Simulation summary

Task: estimate the r2SCAN result for Sc2IrPt (space group Fm-3m).
Answer: formation energy -1.19 eV per atom

Task: estimate the PBEsol result for Tl2Bi (space group P-3m1).
Answer: formation energy -0.01 eV per atom

Task: estimate the r2SCAN result for ZrSnO4 (space group Cmmm).
Answer: formation energy -2.76 eV per atom

Q: What does r²SCAN+rVV10 give for InPSe2S2 (space group C2/m)?
A: The formation energy is -0.39 eV per atom.

Q: What does r²SCAN+rVV10 give for Y2ZrS5 (space group Pnma)?
A: The formation energy is -2.22 eV per atom.

Q: What does r2SCAN give for MnIrSn (space group Cmcm)?
A: The formation energy is -0.30 eV per atom.

Q: What does r2SCAN give for FeAl2N3 (space group I-4m2)?
A: The formation energy is -1.09 eV per atom.

Q: What does r2SCAN give for Fe3AlTe2 (space group P6_3/mmc)?
A: The formation energy is -0.11 eV per atom.